DFT results

compound  case  theory  remark  result
Ni(cyclo[CCHCHCHCH])(NO) adsorbed on Ni-terminated δ-Ni2Si(100) (axes b < a < c)  -  rev-vdW-DF2  -  d_min(Ni–Si), adsorbate Ni to surface Si 2.26 Å; shortest Ni(adsorbate)–Ni(surface) bond length 2.44 Å; d_min(C–Ni), adsorbate C to surface Ni 2.10 Å; d_min(N–Ni), adsorbate N to surface Ni 1.82 Å; adsorbate Ni–C bond length 1.94 Å; longest C–C bond in the adsorbed species 1.46 Å
Ni(CH3C(O)CHC(CH2)O)(acac) adsorbed on Ni/Si-terminated NiSi(111)  acac: acetylacetonate  rev-vdW-DF2  close to its periodic image, so may depend on the cell's size  d_min(Ni–Si), adsorbate Ni to surface Si 2.26 Å; shortest Ni(adsorbate)–Ni(surface) bond length 2.70 Å; d_min(C–Si), adsorbate C to surface Si 1.95 Å; d_min(C–Ni), adsorbate C to surface Ni 2.13 Å; d_min(O–Si), adsorbate O to surface Si 1.69 Å; longest C–C bond in the adsorbed species 1.53 Å
Ni(PF₃)₃ adspecies on the Si termination of NiSi₂(111)  -  rev-vdW-DF2  -  d_min(Ni–Si), adsorbate Ni to surface Si 2.44 Å; shortest Ni(adsorbate)–Ni(surface) bond length 2.75 Å; longest Ni-P bond length in the adsorbate 2.15 Å; adsorbate F–P bond length 1.58 Å